According to RPBE//r2SCAN+rVV10, the reaction I(g) → I(surface) on initially bare Cu(111), after adsorbing 1.5 I per nm² (0.66 nm² cell) (remark: r2SCAN+rVV10 missed its lab check) has a ΔE<sub>r</sub> averaged over coverage from 0 to this value of -2.18 eV. According to HSE06//r2SCAN+rVV10, the reaction 1/2 H2(g) → H(surface) on Si(110) terminated with 1 ML H (one per top Si atom) and carrying an extra 9.6 H/nm² (1.25 nm² cell) (remark: r2SCAN+rVV10 missed its lab check on metals; a rebuilt layer, which a real surface needn't reach) has a ΔE<sub>r</sub> averaged over coverage from 0 to this value of 0.08 eV and a mean energy change of the reaction on going from 6.4 nm⁻² to this coverage of 0.14 eV. At the HSE06//r2SCAN+rVV10 level, the reaction OH(surface) + HCl(g) → Cl(surface) + H2O(g) on hydroxylated β-Ga2O3(010), with 5.8 terminal OH and 5.8 bridging OH per nm², after replacing 0.7 OH per nm² by Cl (1.37 nm² cell) (remark: not checked against measurements) shows a ΔE<sub>r</sub> averaged over coverage from 0 to this value of -0.60 eV. At the RPBE//r2SCAN+rVV10 level, the reaction NH2(surface) + HBr(g) → Br(surface) + NH3(g) on rearranged form of amorphous Si3N4 with NH2 and NH, after replacing 3.4 NH2 per nm² by Br (1.16 nm² cell) (remark: not checked against measurements; a rebuilt layer, which a real surface needn't reach; its edge-sharing tetrahedra may be unusually reactive; one patch of a glass that a learned potential made) shows a ΔE<sub>r</sub> averaged over coverage from 0 to this value of -0.36 eV and a mean energy change of the reaction on going from 2.6 nm⁻² to this coverage of -0.42 eV. At the r2SCAN+rVV10 level, the reaction HF(g) → F(surface) + 1/2 H2(g) on initially bare Si0.5Ge0.5(100), with buckled dimers (p(2×2)), after adsorbing 1.6 F per nm² (1.23 nm² cell) (remark: this method missed its lab check on metals; one random arrangement of the alloy) shows a ΔE<sub>r</sub> averaged over coverage from 0 to this value of -1.81 eV. At the rev-vdW-DF2//r2SCAN+rVV10 level, the reaction HF(g) → HF(surface, split or whole) on rearranged configuration of clean monoclinic HfO<sub>2</sub>(001) after HF adsorption at 11.4 molecules/nm² (1.05 nm² cell) (remark: not checked against measurements; a rebuilt layer, which a real surface needn't reach) shows a ΔE<sub>r</sub> averaged over coverage from 0 to this value of -1.58 eV and a mean energy change of the reaction on going from 8.5 nm⁻² to this coverage of -1.11 eV. According to rev-vdW-DF2//r2SCAN+rVV10, the reaction 1/2 Br2(g) → Br(surface) on Mo(110) surface carrying 14.3 adsorbed bromine atoms per nm², with no termination before adsorption (0.84 nm² cell) (remark: r2SCAN+rVV10 missed its lab check; a rebuilt layer, which a real surface needn't reach) has a ΔE<sub>r</sub> averaged over coverage from 0 to this value of -1.63 eV and a mean energy change of the reaction on going from 10.7 nm⁻² to this coverage of -0.48 eV. According to rev-vdW-DF2//r2SCAN+rVV10, the reaction H(g) → H(surface) on Ni(110) surface carrying 2.9 adsorbed hydrogen atoms per nm², with no termination before adsorption (0.68 nm² cell) (remark: r2SCAN+rVV10 missed its lab check; its electronic state is in doubt) has a ΔE<sub>r</sub> averaged over coverage from 0 to this value of -2.84 eV. According to rev-vdW-DF2//r2SCAN+rVV10, the reaction Br(g) → Br(surface) on initially bare NiSi(010), in the setting Pnma, whose b is the shortest axis, after adsorbing 3.5 Br per nm² (1.13 nm² cell) (remark: not checked against measurements; a rebuilt layer, which a real surface needn't reach; the starting surface has a lower form) has a ΔE<sub>r</sub> averaged over coverage from 0 to this value of -3.10 eV. At the RPBE//r2SCAN+rVV10 level, the reaction HF(g) → HF(surface, split or whole) on hydroxylated α-Al<sub>2</sub>O<sub>3</sub>(0001) with 15.3 bridging OH/nm², after adsorption of 1.5 HF/nm² (1.37 nm² cell) (remark: not checked against measurements; a rebuilt layer, which a real surface needn't reach) shows a ΔE<sub>r</sub> averaged over coverage from 0 to this value of -1.06 eV and a mean energy change of the reaction on going from 0.7 nm⁻² to this coverage of -1.06 eV. According to HSE06//r2SCAN+rVV10, the reaction HF(g) → HF(surface, split or whole) on fluorinated monoclinic ZrO<sub>2</sub>(001), with 7.5 bridging F per nm², after adsorbing 7.5 HF per nm² (1.07 nm² cell) (remark: not checked against measurements; a rebuilt layer, which a real surface needn't reach) has a ΔE<sub>r</sub> averaged over coverage from 0 to this value of -1.12 eV and a mean energy change of the reaction on going from 5.6 nm⁻² to this coverage of -0.95 eV. According to r2SCAN+rVV10, the reaction NH2(surface) + 1/2 F2(g) → F(surface) + 1/2 N2(g) + H2(g) on AlN(10-10), with one NH2 on each top Al and one H on each top N, after replacing 4.3 NH2 per nm² by F (0.93 nm² cell) (remark: not checked against measurements) has a ΔE<sub>r</sub> averaged over coverage from 0 to this value of -3.17 eV. According to rev-vdW-DF2//r2SCAN+rVV10, the reaction HCl(g) → Cl(surface) + 1/2 H2(g) on Ag(111) surface carrying 3.5 adsorbed chlorine atoms per nm², with no termination before adsorption (0.86 nm² cell) (remark: r2SCAN+rVV10 missed its lab check) has a ΔE<sub>r</sub> averaged over coverage from 0 to this value of -0.81 eV. According to rev-vdW-DF2//r2SCAN+rVV10, the reaction OH(surface) + HCl(g) → Cl(surface) + H2O(g) on Cl-substituted, OH-terminated amorphous InGaZnO<sub>4</sub> (rearranged, 6.9 OH nm⁻² replaced) (1.16 nm² cell) (remark: not checked against measurements; a rebuilt layer, which a real surface needn't reach; one patch of a glass that a learned potential made) has a ΔE<sub>r</sub> averaged over coverage from 0 to this value of -0.37 eV and a mean energy change of the reaction on going from 5.2 nm⁻² to this coverage of -0.01 eV. At the RPBE//r2SCAN+rVV10 level, the reaction N(surface) + 3/2 Cl2(g) → 3 Cl(surface) + 1/2 N2(g) on initially bare TiN(111), ending in Ti, after replacing 1.1 N per nm² by 3 Cl each (0.93 nm² cell) (remark: not checked against measurements; its electronic state is in doubt) shows a ΔE<sub>r</sub> averaged over coverage from 0 to this value of -7.11 eV. At the r2SCAN+rVV10 level, the reaction 1/2 I2(g) → I(surface) on Al(110) surface carrying 2.2 adsorbed iodine atoms per nm², with no termination before adsorption (0.90 nm² cell) (remark: this method missed its lab check) shows a ΔE<sub>r</sub> averaged over coverage from 0 to this value of -1.77 eV and a mean energy change of the reaction on going from 1.1 nm⁻² to this coverage of -1.80 eV. According to rev-vdW-DF2//r2SCAN+rVV10, the reaction HCl(g) → HCl(surface, split or whole) on pristine MgO(100) after adsorption of 5.7 HCl/nm² (1.41 nm² cell) (remark: not checked against measurements; a rebuilt layer, which a real surface needn't reach) has a ΔE<sub>r</sub> averaged over coverage from 0 to this value of -1.17 eV and a mean energy change of the reaction on going from 2.8 nm⁻² to this coverage of -1.10 eV. According to rev-vdW-DF2//r2SCAN+rVV10, the reaction 1/2 N2(g) → N(surface) on NiAl(110) + 8.7 N/nm² (adsorbed on the bare surface) (0.92 nm² cell) (remark: r2SCAN+rVV10 missed its lab check; a rebuilt layer, which a real surface needn't reach; r2SCAN+rVV10's magnetism here may be an artefact; this coverage is unstable against its neighbours, or a lower structure was missed) has a ΔE<sub>r</sub> averaged over coverage from 0 to this value of -0.37 eV and a mean energy change of the reaction on going from 4.3 nm⁻² to this coverage of -0.48 eV. According to r2SCAN+rVV10, the reaction O(surface) + 2 HF(g) → 2 F(surface) + H2O(g) on initially bare wurtzite ZnO(10-10), after replacing 8.9 O per nm² by 2 F each (1.34 nm² cell) (remark: not checked against measurements) has a ΔE<sub>r</sub> averaged over coverage from 0 to this value of -1.59 eV and a mean energy change of the reaction on going from 6.0 nm⁻² to this coverage of -1.29 eV. According to rev-vdW-DF2//r2SCAN+rVV10, the reaction 1/2 S2(g) → S(surface) on initially bare RuAl(110), after adsorbing 1.0 S per nm² (1.00 nm² cell) (remark: r2SCAN+rVV10 missed its lab check; r2SCAN+rVV10's magnetism here may be an artefact) has a ΔE<sub>r</sub> averaged over coverage from 0 to this value of -2.89 eV. According to rev-vdW-DF2//r2SCAN+rVV10, the reaction 1/2 Cl2(g) → Cl(surface) on Ir(111), with a quarter layer of O in fcc hollows (2×2), after adsorbing 3.9 Cl per nm² (1.02 nm² cell) (remark: r2SCAN+rVV10 missed its lab check) has a ΔE<sub>r</sub> averaged over coverage from 0 to this value of -1.51 eV. According to RPBE//r2SCAN+rVV10, the reaction HCl(g) → HCl(surface, split or whole) on hydroxylated rutile SnO2(110), with 4.7 terminal OH and 4.7 bridging OH per nm², after adsorbing 6.2 HCl per nm² (1.29 nm² cell) (remark: not checked against measurements; sensitive to the slab's thickness) has a ΔE<sub>r</sub> averaged over coverage from 0 to this value of -0.45 eV and a mean energy change of the reaction on going from 4.7 nm⁻² to this coverage of -0.03 eV. At the rev-vdW-DF2//r2SCAN+rVV10 level, the reaction HCl(g) → HCl(surface, split or whole) on HCl/SiO<sub>2</sub>(0001) (α-quartz, 2.8 molecules nm⁻² adsorbed on the clean siloxane-bridged surface) (1.44 nm² cell) (remark: not checked against measurements; a rebuilt layer, which a real surface needn't reach) shows a ΔE<sub>r</sub> averaged over coverage from 0 to this value of -0.68 eV and a mean energy change of the reaction on going from 1.4 nm⁻² to this coverage of -0.53 eV. At the r2SCAN+rVV10 level, the reaction H(g) → H(surface) on Pt(111) surface carrying 5.0 adsorbed hydrogen atoms per nm², with no termination before adsorption (0.80 nm² cell) (remark: this method missed its lab check; r2SCAN+rVV10's magnetism here may be an artefact) shows a ΔE<sub>r</sub> averaged over coverage from 0 to this value of -2.90 eV.